{"compound": "Ti3SnN", "space_group": "Cmcm", "system": "Fe_Ti center (15-fold site), 1 in 18", "method": "DFT-HSE06", "remark": "doubtful: the cells may be in different spin or electronic states, so their differences needn't come from the stated change", "density of states within about 0.4 eV of the Fermi level [states/eV per atom]": 0.358}